Computed values

Within PBEsol+DMFT, a (001) slab of cubic LaRhSi (P2_13) (thickness t = 9.5 Å) is found to have a largest lasting moment of a d shell in the paramagnet of 0.047 μB, a largest instantaneous moment of a d shell of 1.177 μB and a mass enhancement of the quasiparticles of 1.030.

Within PBEsol+DMFT, a (001) slab of monoclinic Co5Ni2 (C2/m) (thickness t = 10.8 Å) is found to have a largest lasting moment of a d shell in the paramagnet of 1.713 μB and a largest instantaneous moment of a d shell of 1.907 μB.

Within PBEsol+DMFT, F on the O site (2-fold site) in orthorhombic NiZnGeO4 (Cmcm) (1 in every 16 substituted) (remark: not the ground state) is found to have a largest lasting moment of a d shell in the paramagnet of 1.907 μB and a largest instantaneous moment of a d shell of 1.933 μB.

monoclinic V5S8 (C2/m) was studied in PBEsol+DMFT, where its largest lasting moment of a d shell in the paramagnet equals 2.094 μB, its largest instantaneous moment of a d shell equals 2.482 μB and its mass enhancement of the quasiparticles equals 2.354.

A (110) slab of tetragonal MgVCo2 (P4/mmm) (thickness t = 8.1 Å) was studied in PBEsol+DMFT, where its largest lasting moment of a d shell in the paramagnet equals 0.395 μB, its largest instantaneous moment of a d shell equals 2.020 μB and its mass enhancement of the quasiparticles equals 1.562.

Within PBEsol+DMFT, Ni substituting for Mn in Cu2InMnSe4 (I-42m) (1 in 4) is found to have a largest lasting moment of a d shell in the paramagnet of 4.411 μB and a largest instantaneous moment of a d shell of 4.467 μB.

Within PBEsol+DMFT, a (100)-oriented slab of GdVO4 (roughly 7 Å in thickness, outermost O sites occupied by S) is found to have a largest lasting moment of a d shell in the paramagnet of 0.000 μB and a largest instantaneous moment of a d shell of 1.542 μB.

A (001) slab of tetragonal IrNi2 (I4/mmm) (thickness t = 5.1 Å) was studied in PBEsol+DMFT, where its largest lasting moment of a d shell in the paramagnet equals 0.298 μB, its largest instantaneous moment of a d shell equals 1.053 μB and its mass enhancement of the quasiparticles equals 1.777.